Computed values

Within r2SCAN meta-GGA, a neutral Mo vacancy in WMoB4 in R3m (24-atom cell, from the pure elements) (remark: doubtful: it includes the strain energy of another functional's geometry) is found to have a defect formation enthalpy ΔH$_f$ of 2.74 eV.

Within HSE06@PBE, aluminum substituting for indium (site 1 of 3) in Ga$_2$In$_3$N$_5$ in Cm (sublattice concentration 1/9) is found to have a calculated largest eigenvalue gap in the neighborhood of the Fermi level of 1.443 eV and a calculated HOMO-LUMO gap of 1.443 eV.

Within AM05, a neutral ruthenium-site vacancy in O$_4$RuTi in P-42$_1$m (24-atom host supercell) (remark: doubtful: the average over energy may be far from the value at the Fermi level itself, and can even change the other way) is found to have a density of states within about 0.4 eV of the Fermi energy of 0.503 states/eV per atom.

Within DFT (PBE), the (001) surface of θ-Al2O3 in C2/m (10.9 Å film) is found to have a calculated VBM–CBM gap of 2.75 eV. As measured, bulk Al2O3 (θ, C2/m) has a band gap of 7.4 eV.

Within DFT (PBE), a (10-10)-oriented trigonal platinum dibismuthide surface in P31m (11.6 Å thick film) is found to have a WF of 3.97 eV.

Within r2SCAN meta-GGA, a (010)-oriented CoRh surface in Amm2 (7.4 Å thick film) is found to have a DOS(E$_F$) of 0.998 states/eV per atom, a spin polarization near the Fermi level of -55.39 % and a largest atomic spin magnetic moment of 2.188 Bohr magnetons.

Cs2PbSnI5Cl in Pmmm was studied in DFT (PBE) (remark: doubtful: the cell and its end members may not have kept one structure), where its ΔH$_{mix}$ relative to Cs$_2$PbSnCl$_6$ (P4/mmm) and Cs$_2$PbSnI$_6$ (P4/mmm) equals 28.71 meV per atom.

The (10-10) surface of hcp Al in P63/mmc (19.7 Å film) was studied in MS2, where its density of states within about 0.4 eV of the Fermi energy equals 0.412 states/eV per atom.